Computed values

HSE predicts that Cl on C's site next to interstitial H in 4H-SiC in P63mc (4H polytype, charge -1, spin 1/2, on the hexagonal site of C, about C1 symmetry, nucleus: Cl with 3 Si at 2.15 to 2.47 Å, part of the defect, 2.47 Å from the atom with the most spin) (remark: the isotropic part lacks core polarization; in a test radical the isotropic part was over 25% off the all-electron value) has a ³⁵Cl HFC tensor principal component (smallest in magnitude) of 16.2 MHz, a ³⁵Cl HFC tensor principal component (intermediate in magnitude) of 16.8 MHz and a ³⁵Cl A-tensor eigenvalue with the largest absolute value of 24.8 MHz.